Calculated properties

At the r2SCAN+rVV10 level, the reaction F* + HfCp(NMe2)3 → NMe2* + Hf(C5H5)F(NMe2)2 (HfCp(NMe2)3 = (cyclopentadienyl)tris(dimethylamido)hafnium) on Si3N4 (amorphous, 4.3 F and 4.3 NH per nm² of surface) (1.16 nm² supercell) (remark: not checked against measurements; its edge-sharing tetrahedra may be unusually reactive; one patch of a glass that a learned potential made; the product isn't quite the equation's; the slab has a lower form) shows a reaction energy including product desorption, relative to the separated reactants of -0.63 eV.

At the ωB97M-V//ωB97X-D3(BJ) level, gaseous Rh(O2CH)2⁻ (anion of: bis(formato)rhodium) shows a 2S+1 (ground state) of 1.